Q: What does HSE06 hybrid DFT give for the (100) surface of Al₂Ni₃Co₂ in No. 12 (7.5 Å thick) (remark: doubtful: the cells may be in different spin or electronic states, so their differences needn't come from the stated change)?
A: The magnetic moment is 0.67 μB/atom.

Task: estimate the DFT-LDA result for V2CrPd in Ama2.
Answer: magnetic moment 0.00 μB/atom

Q: What does DFT (PBEsol) give for the (112̄0) surface of Cu₂NiRh in No. 166 (5.1 Å thick)?
A: The magnetic moment is 0.35 μB/atom.

Task: estimate the r2SCAN meta-GGA result for the (100) surface of Co₂Ge₃O₈ in No. 12 (9.5 Å thick).
Answer: magnetic moment 0.46 μB/atom